Q: What does HSE06 on r²SCAN geometries give for 4H-SiC (P63mc) doped with selenium to 3.0×10²¹ cm⁻³ (6.25% of the carbon sites) (neutral dopant in a periodic supercell, hexagonal site with 4 Si neighbors, undoped r2SCAN lattice parameters, 3m site symmetry, without SOC) (remark: not checked against measurements; the structure may be peculiar to so small a cell; another form is close in energy, and other methods may prefer it)?
A: The calculated average in-gap impurity band energy relative to the VBM is 1.01 eV, the calculated offset from the valence band maximum to the bottom of the in-gap dopant band is 0.00 eV, the calculated upper edge of the in-gap impurity band relative to the VBM is 1.64 eV, the electron occupancy of the impurity band in the bandgap is 100 %, the Se character of the in-gap impurity band is 10 % and the proportion of the impurity-induced gap states on the selenium atom's nearest neighbours is 37 %.